DFT results

crystal, symmetry, system, experimental value, functional, remark, result
Ge5Si9, C2, "neutral Si vacancy (site 2 of 5), 28-atom cell", -, DFT-PBE, -, average outward movement of the atoms coordinating the defect site -0.241 Å; displacement d_max of the most displaced host atom 0.284 Å
InBP2, No. 160, "(11-20) face, 7.3 Å film", -, PBEsol+D3(BJ), -, E_vac − E_CBM 4.35 eV
InSc2N3, No. 156, "(11-20) face, 3.4 Å film", -, DFT-PBE, doubtful: it includes the strain energy of another functional's geometry, surface energy γ 1.48 J/m²
ordered Hf0.5Zr0.5N, No. 187, "(11-20) face, 4.7 Å film", -, vdW-DF-cx, doubtful: it includes the strain energy of another functional's geometry, surface energy γ 3.13 J/m²
B3 ZnO, -, "(110) face, 6.5 Å film", "bulk ZnO (zinc blende, F-43m): band gap 3.27 eV", PBE0@PBE, -, calculated band-gap energy 3.71 eV
Ga2AlIn3P4As2, No. 8, -, -, DFT-PBEsol, -, formation energy -0.29 eV atom⁻¹
Sr2ZrTiO6, P4/m, -, -, DFT-PBEsol, -, ρ_calc 5.309 g/cm3; ⟨dNN⟩ 2.110 Å; unit-cell parameter a 5.613 Å; c-axis length 4.074 Å; average distance between Ti and its 6 nearest neighbours 1.978 Å; average distance between Zr and its 6 nearest neighbours 2.064 Å
LaNi4Ga, No. 187, -, -, DFT-PBEsol, -, atomic volume 14.4 Å3/atom
bcc In, -, -, -, revPBE, -, electronic density of states near the Fermi level (within about 0.2 eV) 0.476 states/eV per atom; average Fermi velocity 14.55 10⁵ m/s
Sn2GeS2Se4, -, "neutral tin antisite on the selenium site (site 3 of 4) in a sheet, 27-atom cell", -, DFT-HSE06, doubtful, ionisation energy 4.92 eV
ordered Ge0.5Si0.5O2, No. 31, "(100) face, 5.6 Å film", -, MACE-MPA-0 (machine-learned potential), -, surface energy γ 0.67 J/m²
Co3Ni3P4, No. 25, "neutral phosphorus antisite on the cobalt site (site 2 of 2), 30-atom cell, from the pure elements", -, MACE-MPA-0 (machine-learned potential), -, formation energy E_f 2.23 eV